[r2SCAN+rVV10] Sn2NiSr (space group Cmcm): ratio of the second-largest to the largest principal plasma energy = 0.91, flat-surface absorptance averaged over the solar spectrum = 47 %, daylight transmittance at a film thickness of 10 nm = 36.7 %